With DFT-r2SCAN, we obtain for C2 Ta1 Zr1 [R3̄m, No. 166] (2 + 2 superlattice) a volume per atom of 12.0 A^3/atom.
With SevenNet-0 (machine-learned potential), we obtain for C3 S1 Zr4 [Cmmm, No. 65] a volume per atom of 14.2 A^3/atom.